## La-substituted Al site in an a-Al2O3 stack with TiN(001) electrodes on both sides and 5.2 more O per square nanometre, in a-Al2O3, 8.9 Å from the outermost atomic plane of the electrode at interface 2, coordinated by 4 O, 8.6×10¹³ cm⁻²
LAK results
remark: one site in one model; includes another atom's leaving its site; includes a wider rearrangement of the stack; not checked against measurements
formation energy at the electrode's Fermi level (against double hcp La and fcc Al): -0.59 eV

## H on O's site in a stack of orthorhombic Hf0.5Zr0.5O2 between TiN(111) electrodes with 5.6 more O per nm², 1.9 Å from the electrode's outer plane at interface 1, at a site bonded to 2 Hf + 3 Ti, 6.3×10¹³ per cm²
PBEsol results
remark: one site in one model; not checked against measurements
formation energy with E_F at the electrode Fermi level, relative to H2 and O2 molecules: 5.03 eV

## F on O's site in a stack of amorphous Al2O3 between TaN(001) electrodes with 4.8 more O per nm², 2.1 Å from the electrode's outer plane at interface 1, at a site bonded to 2 Al + 1 Ta, 8.0×10¹³ per cm²
HSE06 results
remark: one site in one model; not checked against measurements
formation energy with E_F at the electrode Fermi level, relative to F2 and O2 molecules: -0.29 eV

## La on Si's site in a stack of amorphous SiO2 between Mo(110) electrodes with 1.8 more O per nm², in a-SiO2, 8.7 Å from the outermost atomic plane of the electrode at interface 1, coordinated by 4 O, 8.9×10¹³ cm⁻²
r2SCAN results
remark: one site in one model; includes a wider rearrangement of the stack; a lone defect's would differ; not checked against measurements
formation energy at the electrode's Fermi level (against double hcp La and Si): 0.84 eV

## interstitial O in a stack of amorphous ZrO2 between TiN(001) electrodes, 3.2 Å inside the electrode from interface 1, 8.6×10¹³ per cm²
PBEsol results
remark: one site in one model; not checked against measurements
formation energy with the electron reservoir at the electrode Fermi level and O2 molecules as the atomic reservoir: 1.55 eV

## oxygen interstitial in an amorphous Al2O3 capacitor stack with Ru(0001) electrodes, separation of 1.4 Å from the electrode's top atomic plane facing interface 2, areal concentration 10.5×10¹³ cm⁻²
r2SCAN results
remark: one site in one model; not checked against measurements
formation energy with the electron reservoir at the electrode Fermi level and O2 molecules as the atomic reservoir: -3.15 eV

## N vacancy in a stack of amorphous HfO2 and amorphous SiO2 between TiN(001) electrodes with 1.7 more O per nm², in the electrode's outer plane at interface 1 (with the amorphous HfO2), at a site bonded to 5 Ti, 8.6×10¹³ per cm²
LAK results
remark: one site in one model; not checked against measurements
formation energy with the electron reservoir at the electrode Fermi level and N2 molecules as the atomic reservoir: 2.94 eV

## interstitial H in a heterostructure of monoclinic HfO2(010) between TiN(001) electrodes, in HfO2 (monoclinic), d = 4.2 Å from the outer electrode plane at interface 1, 9.4x10^13 cm^-2
LAK results
remark: one site in one model; includes another atom's leaving its site; includes a wider rearrangement of the stack; only one void was searched; not checked against measurements
formation energy with the electron reservoir at the electrode Fermi level and H2 molecules as the atomic reservoir: -2.54 eV

## Al on Ru's site in a stack of amorphous HfO2 between Ru(0001) electrodes, at interface 1, in the electrode monolayer next to the oxide, with 1 Hf–defect and 9 Ru–defect bonds, 10.5×10¹³ cm⁻²
HSE06 results
remark: one site in one model; run without spin; a hybrid's energy for a metal is a doubtful reference; not checked against measurements
defect formation energy, Fermi level at that of the electrode, fcc Al and hcp Ru references: -1.43 eV

## C_O in an amorphous-HfO2 stack between TaN(001) electrodes carrying 4.8×10¹⁴ additional O per cm², mixed Hf/Ta site (2 Hf, 1 Ta), 2.0 Å from the electrode's outermost plane at interface 1, 8.0×10¹³ cm⁻²
r2SCAN results
remark: one site in one model; not checked against measurements
energy to form the defect with electrons exchanged at the electrode Fermi level and atoms with graphite and free O2 molecules: 5.71 eV

## interstitial O in a heterostructure of monoclinic HfO2(001) between Ti3AlC(001) electrodes, within the electrode, d = 4.1 Å from interface 1, 7.5×10¹³ cm^-2
HSE06 results
remark: one site in one model; run without spin; not checked against measurements
formation energy with the electron reservoir at the electrode Fermi level and O2 molecules as the atomic reservoir: -3.99 eV

## an O vacancy in a stack of monoclinic HfO2(010) between W(110) electrodes, 8.8 Å from the electrode's outer plane at interface 2, in the monoclinic HfO2, at a site bonded to 3 Hf, 9.4×10¹³ per cm²
LAK results
remark: one site in one model; not checked against measurements
formation energy with the electron reservoir at the electrode Fermi level and O2 molecules as the atomic reservoir: 6.73 eV
O scavenging energy with the electrode interior taking up this site's O interstitially (negative = energy gain): 7.52 eV
O transfer energy from this site to the nearer interface (negative = favourable): 2.44 eV

## an N vacancy in a stack of amorphous SiO2 between TaN(001) electrodes with 4.0 more O per nm², 4.4 Å inside the electrode from interface 1, at a site bonded to 6 Ta, 8.0×10¹³ per cm²
LAK results
remark: one site in one model; not checked against measurements
formation energy with the electron reservoir at the electrode Fermi level and N2 molecules as the atomic reservoir: -0.28 eV

## oxygen vacancy in Pt(111)/amorphous SiO2/Pt(111) capacitor stack, in a-SiO2, 8.5 Å from the outermost atomic plane of the electrode at interface 1, coordinated by 2 Si, 9.9×10¹³ cm⁻²
HSE06 results
remark: one site in one model; includes a wider rearrangement of the stack; run without spin; not checked against measurements
formation energy with the electron reservoir at the electrode Fermi level and O2 molecules as the atomic reservoir: 5.37 eV
O scavenging energy with the electrode interior taking up this site's O interstitially (negative = energy gain): 6.05 eV
O transfer energy from this site to the nearer interface (negative = favourable): 3.96 eV

## Cl substituting for O in a Pt(111)/monoclinic HfO2(010)/Pt(111) stack, mixed Hf/Pt site (2 Hf, 1 Pt), 2.1 Å from the electrode's outermost plane at interface 1, 9.4×10¹³ cm⁻²
PBEsol results
remark: one site in one model; not checked against measurements
formation energy with E_F at the electrode Fermi level, relative to Cl2 and O2 molecules: 1.30 eV

## Cl-for-O substitution in the Mo(110)/a-Al2O3/Mo(110) stack (excess O: 6.2 nm⁻²), mixed Al/Mo site (1 Al, 3 Mo), 1.5 Å from the electrode's outermost plane at interface 1, 8.9×10¹³ cm⁻²
PBEsol results
remark: one site in one model; includes a wider rearrangement of the stack; not checked against measurements
formation energy with E_F at the electrode Fermi level, relative to Cl2 and O2 molecules: 2.91 eV